* Sr2LaIn (Fm-3m): PET-MAD-S 1.6 (machine-learned potential) (remark: doubtful: the cell and its end members may not have kept one structure) Sr$_{3}$In–La$_{3}$In mixing energy (Fm$\bar{3}$m endmembers as reference) 174.4 meV/atom